CdZn₂S₃ (#156), uniaxially strained by -3.6% along [1-100] / revPBE+D3(BJ) / hole conductivity effective mass (directional harmonic mean): 0.538 m_e
GeSi₂O₆ (#21), uniaxially strained by +0.5% along [001] / LDA (remark: doubtful) / hole conductivity effective mass (directional harmonic mean): 2.950 m_e
cadmium metastannate (CdSnO₃) (#62), uniaxially strained by +2.25% along [010] / PBE / hole conductivity effective mass (directional harmonic mean): 2.429 m_e / strain energy: 3.361 meV atom⁻¹ / uniaxial stress (tension positive): 3.896 GPa
HgGe₂Br₆ (#164) / rSCAN (remark: doubtful) / hole conductivity effective mass (directional harmonic mean): 1.508 m_e
NaCuMgTe₂ (#115) / PBEsol / hole conductivity effective mass (directional harmonic mean): 0.346 m_e / elastic stiffness c11: 67.70 GPa / elastic stiffness c12: 19.28 GPa / elastic stiffness c13: 28.25 GPa / elastic stiffness c33: 65.98 GPa
18R-ZnS (R3m), +1% uniaxial strain along [0001] / mBJ / hole conductivity effective mass (directional harmonic mean): 0.635 m_e; vs experiment: unstrained ZnS (phase not stated): hole mass 0.58 m_e
CsRbPtCl₆ (#216), 2 GPa / PBEsol / hole conductivity effective mass (directional harmonic mean): 2.572 m_e
Ga₅P₂As₂Sb (#119) / LDA / hole conductivity effective mass (directional harmonic mean): 0.109 m_e / G_VRH: 45.41 GPa / isotropic Young's modulus in the Voigt–Reuss–Hill (VRH) scheme: 113.4 GPa / elastic stiffness c11: 145.7 GPa / elastic stiffness c12: 26.65 GPa
BiSb₃Se₄Te₂ (#6) / PBE+D3 / hole conductivity effective mass (directional harmonic mean): 0.144 m_e
TiPt₂S₂Se₄, sheet / GFN1-xTB (tight binding) / hole conductivity effective mass (directional harmonic mean): 0.787 m_e
W2SSe3 (P3m1), -1.5% uniaxial strain along [1-100], other dimensions held / vdW-DF-C09 / hole conductivity effective mass (directional harmonic mean): 0.814 m_e / strain energy: 2.933 meV atom⁻¹ / uniaxial stress (tension positive): -3.272 GPa
calcite-type scandium orthoborate, [0001], [1-100] shear strain component = +1.2% / PBEsol (remark: doubtful) / hole conductivity effective mass (directional harmonic mean): 1.634 m_e